First-principles data

r2SCAN+rVV10 gives the etch step (*Ge)2(*GeCl)GeCl + MeOH(g) → (*Ge)2(*GeCl)Ge(OCH3) + HCl(g) (MeOH replacing Cl) on Ge(100)-(2×1), with one Cl on each dimer atom (1.28 nm² cell) a Ge–O distance of the newly created bond at the product geometry of 1.77 Å.
r2SCAN+rVV10 predicts that the etch step (*Ge)2Ge(OH)2 + H2O(g) + H2O(g) → (*Ge)Ge(OH)3 + *GeH + H2O(g) (H2O breaking the Ge-Ge back bond, with a second H2O as the proton's relay; once the site has reacted with 1 H2O) on (100)-(2×1) Si0.5Ge0.5 with one H on each dimer atom (1.22 nm² cell) (remark: one random arrangement of the alloy) has an equilibrium length of the newly formed Ge-O bond in the optimized product structure of 1.79 Å and an equilibrium length of the newly formed Ge-H bond in the optimized product structure of 1.53 Å.